Q: What does SCAN give for the gold silver selenide AuAgSe4 (P2/c)?
A: The calculated direct band gap is 0.905 eV.

Q: What does PBE0 give for the potassium sodium lanthanum iodide KNa2LaI6 (R3) (+1% biaxial strain in the (0001) plane)?
A: The calculated direct band gap is 5.324 eV.

Q: What does HSE06 hybrid DFT give for CdIn2GeO6 (R-3)?
A: The calculated direct band gap is 2.690 eV and the hole effective mass mh* harmonically averaged over directions is 1.531 m0.

Task: estimate the HSE06 hybrid DFT result for HgZn2SSe2 (Imm2).
Answer: calculated direct band gap 1.415 eV